Q: What does r²SCAN+rVV10 give for the etch step (*O)3Si(NH2) + HF(g) → (*O)2SiF(NH2) + *OH (HF breaking the Si-O back bond) on α-cristobalite SiO₂(101) surface with 4.9 NH₂ groups per nm² (1.63 nm² surface cell) (remark: the saddle covers only a later part of the step; the surface is metastable, as it has a lower form; charges from the smooth valence density)?
A: The net charge of the gas-derived atoms at the transition state from Bader analysis is -0.20 e.

Task: estimate the r²SCAN+rVV10 result for the reaction ZrCp(NMe2)3 → Zr(C5H5)(NMe2)2* + NMe2* (dissociative adsorption) on bare β-Si3N4(0001) (1.50 nm² cell) (remark: charges from the smooth valence density).
Answer: TS Bader charge summed over the atoms from the gas -0.18 e and Q_Bader (gas-derived atoms, adsorbed products) -0.25 e

Task: estimate the r²SCAN+rVV10 result for the reaction SiH2Cl2(g) → SiH2Cl* + Cl* (dissociative adsorption; SiH2Cl goes to the N atom and Cl to the Al atom) at two bonded surface atoms (bare Al and bare N) on adsorbate-free AlN(112̄0) (1.07 nm² supercell) (remark: charges from the smooth valence density).
Answer: Q_Bader (gas-derived atoms, adsorbed products) -0.15 e

Q: What does r²SCAN+rVV10 give for the etch step F2(g) → F (on 2 La and 1 O) + F (on 3 La), with the surface's La-O formed (F2 breaking its F-F bond) on hexagonal La₂O₃(0001) with no adsorbates (1.20 nm² surface cell) (remark: charges from the smooth valence density)?
A: The combined Bader charge of the atoms originally in the gas phase, with the products still adsorbed is -1.11 e.